DFT results

| Compound | Symmetry | Theory | Result |
|---|---|---|---|
| Ga4IrMg | C2/m, no. 12 | r2SCAN meta-GGA | states at the Fermi level per eV per atom of its element (Ir 5d) 0.21; states at the Fermi level per eV per atom of its element (Ga 4s) 0.070; states at the Fermi level per eV per atom of its element (Ga 4p) 0.20 |
| LaNi2Si2 | I4/mmm, no. 139 | r2SCAN meta-GGA | states at the Fermi level per eV per atom of its element (La 5d) 0.78; states at the Fermi level per eV per atom of its element (La 4f) 0.067; states at the Fermi level per eV per atom of its element (Ni 3d) 0.82; states at the Fermi level per eV per atom of its element (Si 3p) 0.41 |
| Cu3As | I-43d | r2SCAN meta-GGA | states at the Fermi level per eV per atom of its element (Cu 3d) 0.096; states at the Fermi level per eV per atom of its element (As 4s) 0.019; states at the Fermi level per eV per atom of its element (As 4p) 0.34 |
| Al4Cu2Y3 | C2/m, no. 12 | r2SCAN meta-GGA | states at the Fermi level per eV per atom of its element (Y 4d) 0.73; states at the Fermi level per eV per atom of its element (Cu 3d) 0.094; states at the Fermi level per eV per atom of its element (Al 3p) 0.24 |